Computed values

LaMg8Al4 [I4/mmm], (100) surface by DFT (r2SCAN) → surface energy σ 0.79 J/m2